Simulation summary

Task: estimate the HSE06 on r²SCAN geometries result for an O atom (bonded to 2 In and 1 Zn; 2.78 Å from the defect) at an O vacancy holding two H (charge 0; as two H on metals; the missing O was bonded to 2 In, 1 Ga and 1 Zn; nearest metals Zn at 2.0 Å, Ga at 2.4 Å, In at 2.5 Å, In at 2.5 Å and Ga at 3.3 Å) in low-density a-InGaZnO4 (ρ = 4.75 g/cm³) (remark: such values missed their lab check; a learned potential made the glass).
Answer: ¹⁷O NMR quadrupolar coupling parameter C_Q 5.25 MHz